Calculated properties

ordered GaP₀.₇₅Sb₀.₂₅ (P3m1), neutral native phosphorus interstitial, pure-element reservoirs, 32-atom supercell by HSE06 (remark: doubtful: it includes the strain energy of another functional's geometry) => formation energy 2.89 eV